DFT results

* trigonal SiSb4Te7 (P-3m1), substitutional indium on the silicon site (InSi), 1 in 4: DFT-HSE06 (remark: doubtful: it includes the strain energy of another functional's geometry) substitution energy -0.94 eV
* trigonal TlAg2NaSe2 (P-3m1), substitutional arsenic on the selenium site (AsSe), 1 in 18: DFT-PBEsol (remark: doubtful) substitution energy 1.15 eV
* Fr2AgBiI6 (Fm-3m), Sn substituting for Bi, 1 in 4: DFT-HSE06 (remark: doubtful) substitution energy 0.40 eV
* orthorhombic ruthenium dinitride (Pnnm), substitutional tungsten on the ruthenium site (WRu), 1 in 8: r²SCAN+rVV10 substitution energy -0.46 eV
* Cs2PbCrCl6 (I4/m), Ag substituting for Pb, 1 in 4: PET-OMat-S (machine-learned potential) substitution energy 0.76 eV
* monoclinic SnHf5Sb2 (C2/c), substitutional aluminum on the tin site (AlSn), 1 in 4: DFT-HSE06 substitution energy -0.70 eV
* rhombohedral SnCdRb2Cl6 (R-3), substitutional barium on the rubidium site (BaRb), 1 in 8: DFT-r2SCAN (remark: doubtful) substitution energy -0.75 eV
* orthorhombic AlCu4Ti3 (Pmm2), substitutional nickel on the copper site (NiCu) (site 3 of 3), 1 in 16: DFT-r2SCAN substitution energy -0.36 eV
* hexagonal Mo3WSe6Te2 (P-6m2), substitutional phosphorus on the tellurium site (PTe), 1 in 6: r²SCAN+D3(BJ) substitution energy 0.18 eV
* orthorhombic ordered Sn0.125Ge0.625Si0.25 (Amm2), substitutional carbon on the silicon site (CSi), 1 in 8: DFT-r2SCAN substitution energy 2.24 eV
* tetragonal B4P2AsSb (P-4m2), substitutional sulfur on the arsenic site (SAs), 1 in 8: DFT-PBEsol (remark: doubtful) substitution energy 0.86 eV
* cubic Co7Zr4Ge6 (Im-3m), substitutional gallium on the cobalt site (GaCo) (6-fold site), 1 in 14: DFT-HSE06 substitution energy 2.02 eV
* orthorhombic MgPt7Ge2Bi2 (Fmmm), substitutional gallium on the germanium site (GaGe), 1 in 4: MACE-MPA-0 (machine-learned potential) substitution energy 0.16 eV
* rhombohedral SnInSb2 (R-3m), substitutional gallium on the indium site (GaIn), 1 in 7: DFT-HSE06 (remark: doubtful: it includes the strain energy of another functional's geometry) substitution energy 0.23 eV
* InGaAlN3 (P63mc), Ti substituting for In, 1 in 8: DFT-r2SCAN (remark: doubtful) substitution energy -2.73 eV
* WPt6Cu (P4/mmm), Au substituting for Cu, 1 in 4: DFT-PBEsol substitution energy 0.60 eV
* monoclinic Hg2CdSTe2 (Cm), substitutional zinc on the cadmium site (ZnCd), 1 in 6: WC (remark: doubtful: it includes the strain energy of another functional's geometry) substitution energy -0.03 eV
* tetragonal cadmium diarsenide (I4122), substitutional scandium on the cadmium site (ScCd), 1 in 8: DFT-HSE06 (remark: doubtful: it includes the strain energy of another functional's geometry) substitution energy -0.66 eV
* rhombohedral cadmium carbodiimide (R-3m), substitutional ruthenium on the cadmium site (RuCd), 1 in 8: optB86b-vdW (remark: doubtful: it includes the strain energy of another functional's geometry) substitution energy 1.83 eV
* ZrSi2 (Cmcm), Fe substituting for Si (next to 2 Si and 6 Zr), 1 in 36: DFT (LDA) (remark: doubtful: it includes the strain energy of another functional's geometry) substitution energy 1.45 eV
* rhombohedral Ir3Sc4 (R-3m), substitutional niobium on the scandium site (NbSc) (7-fold site), 1 in 16: PET-OMAD-S (machine-learned potential) substitution energy 0.83 eV
* TaNb3Fe8 (R3m), Co substituting for Fe (site 2 of 4), 1 in 32: SOGGA (remark: doubtful: it includes the strain energy of another functional's geometry) substitution energy 0.04 eV
* tetragonal Ga2Au2Ba (P4/nmm), substitutional aluminum on the gallium site (AlGa) (4-fold site), 1 in 16: DFT-r2SCAN substitution energy -0.04 eV
* tetragonal Ni2YLa2B2N3 (I4/mmm), substitutional sulfur on the nitrogen site (SN) (next to 1 B), 1 in 15: DFT (LDA) (remark: doubtful: it includes the strain energy of another functional's geometry) substitution energy 1.57 eV
* chalcopyrite ZnSnP2 (I-42d), Pd substituting for Sn, 1 in 8: DFT-r2SCAN (remark: doubtful) substitution energy 1.43 eV
* orthorhombic VMo2ZrS8 (Imm2), substitutional indium on the molybdenum site (In_Mo), 1 in 4: rVV10 substitution energy 4.28 eV
* Co2NiAl (P4/mmm), Cd substituting for Al, 1 in 8: DFT-r2SCAN substitution energy 2.33 eV
* orthorhombic AlInPd2Ba (Cmme), substitutional lanthanum on the barium site (LaBa), 1 in 6: DFT-PBEsol substitution energy -0.59 eV
* W2As3 (C2/m), Ni substituting for W (6-fold site), 1 in 12: DFT-HSE06 (remark: doubtful: it includes the strain energy of another functional's geometry) substitution energy 0.63 eV
* rhombohedral Al6BP7 (R3m), substitutional selenium on the phosphorus site (SeP) (site 4 of 7), 1 in 21: SevenNet-0+D3(BJ) (machine-learned potential) substitution energy -0.30 eV
* monoclinic AlGaO3 (Cm), substitutional chlorine on the oxygen site (ClO) (site 1 of 9), 1 in 27: DFT (LDA) (remark: doubtful: it includes the strain energy of another functional's geometry) substitution energy 8.14 eV
* Mo2P3 (P-6m2), Se substituting for P (6-fold site), 1 in 21: DFT-HSE06 (remark: doubtful: it includes the strain energy of another functional's geometry) substitution energy 1.88 eV